Calculated properties

VCrNi8 (P4/m) was studied in MACE-MPA-0 (machine-learned potential), where its polycrystalline shear modulus in the Voigt-Reuss-Hill approximation equals 92.77 GPa, its isotropic Young's modulus in the Voigt–Reuss–Hill (VRH) scheme equals 241.7 GPa, its Γ-point frequency of the computational cell's topmost phonon branch equals 246.9 cm⁻¹, its mixing energy relative to VNi4 and CrNi4 in the I4/m structure equals -3.501 meV atom⁻¹, its Poisson's ratio νH in the Hill approximation equals 0.303 and its polycrystalline longitudinal sound velocity equals 6.200 km s⁻¹.
Within SevenNet-0 (machine-learned potential), Ni2CuIn (Fm-3m) is found to have a V/N of 13.3 Å3/atom.
zirconium trialuminide (R-3m) was studied in DFT (LDA), where its density of electronic states g(E) within roughly 0.4 eV on either side of the Fermi level equals 0.409 states/eV per atom.
Within B1WC, M-type LuTaO4 (C2/c) is found to have a calculated smallest valence-to-conduction band gap at the same k-point of 5.683 eV.
Within DFT-PBEsol, Al2NP (Pmn2_1) is found to have a vt (polycrystal) of 4.306 km s⁻¹ and an elastic Debye temperature θD of 586.9 K.
Ti4N3 (I4/mmm) was studied in OFR2, where its density of electronic states g(E) within roughly 0.2 eV on either side of the Fermi level equals 0.541 states/eV per atom.
TlSiS3 (P-31m) was studied in PET-OMat-S+D3(BJ) (machine-learned potential), where its formation enthalpy equals -0.44 eV/atom.
FrAg3S2 (P-3m1) was studied in DFT-r2SCAN, where its ε(0) equals 6.4.